Computed values

When Gd3Pd4 in R-3 is calculated with r2SCAN, the rigidity modulus is 23 GPa and the elastic modulus (E) is 65 GPa.
We ran r2SCAN on Zr2CO in C2/c and found that its calculated E_gap is 0.0 eV.
Measurements on Li2SiO3 (Cmc21) find a refractive index of 1.599 (at 589 nm, along c). When Li2SiO3 in Cmc21 is calculated with PBE0, of the electrons alone, at long wavelengths, the birefringence is 0.021 and the refractive index is 1.584.
We ran r2SCAN on Ru3Y2Ge5 in Ibam and found that its rigidity modulus is 76 GPa and its elastic modulus (E) is 196 GPa.
When Y3Te2S2(001) in C2/m is calculated with r²SCAN+rVV10, the electron work function is 4.2 eV.
We ran PBEsol on Nb2Se in C2/m (wavelength: 555, thickness: 200) and found that its b* (yellowness/blueness) is 3, its chroma is 3, its α_sol (flat surface) is 42 %, its T_vis (daylight, 200 nm thick film) is 0.00 %, its width of the spectral range with hyperbolic behavior is 0.00 eV and its difference in %R between polarizations (λ = 555 nm) is 4 points.
Measurements on CuLaOTe (P4/nmm) find a band gap of 2.31 eV (P4/nmm, 298 K, bulk). We ran HSE06 on CuLaOTe in P4/nmm and found that its calculated E_gap is 2.2 eV.
We ran r²SCAN, from the Fermi surface on GaZr3C in Cmcm and found that its mean plasma energy ħω_p is 3.75 eV.
We ran HSE06 on AsIO5 in Cc and found that its calculated E_gap is 4.0 eV.
When PtS in P42/mmc is calculated with r²SCAN, of the electrons alone, at long wavelengths, the birefringence is 0.730 and the refractive index is 3.579.
When InBi4Se7 in R-3m is calculated with r²SCAN+rVV10, the average volume per atom is 29 Å^3/atom.
When HfSe2S in P21/m is calculated with r²SCAN+rVV10, the total magnetic moment per atom is 0.0 μB/atom.